B at the [1-100](11-21) STGB in hcp Ru (tilt axis [1-100], boundary plane (11-21)), solute swapped for a Ru atom 0.7 Å from the plane of the boundary, one per 0.84 nm² of boundary area / r2SCAN (remark: this method missed its lab check) / energy of the segregated solute minus that of the solute on an interstitial site in bulk Ru: -0.06 eV